{"compound": "(101)-oriented α-cristobalite SiO₂ with 4.9 × 10¹⁴ surface F atoms/cm²", "system": "C atom (bonded to 3 H and Al; one of 2 alike) of intact adsorbed AlMe2Cl, surface concentration Γ = 0.61 nm⁻²", "method": "PBEsol ΔSCF on r²SCAN+rVV10 geometries", "remark": "not checked against measurements", "core-level C 1s binding-energy shift (relative to C bonded to 3 H and Al in gaseous AlMe2Cl) [eV]": -0.84}